Computed values

[r2SCAN ΔSCF on r2SCAN+rVV10 geometries] Ru(0001) (clean surface), surface Ru atom (bonded to H and 9 Ru, and to C and Hf of the adsorbate; 0.1 Å above the adsorbate-free surface's top heavy atom) beside reacted Hf(MeCp)2Me(OMe) (split into C13H17HfO (on Ru) and CH3 (on Ru)), surface coverage 0.63 nm⁻² (remark: its lab check passed, but had no case like this; other products may be lower): Ru 3d5/2 BE (vs. E_F, one-point calibration to experiment) = 279.71 eV, Ru 3d5/2 core-level shift with respect to the substrate line = -0.29 eV, ΔBE_initial(Ru 3d5/2) vs. substrate peak = -0.23 eV, final-state contribution to the Ru 3d5/2 core-level shift relative to the substrate peak = -0.06 eV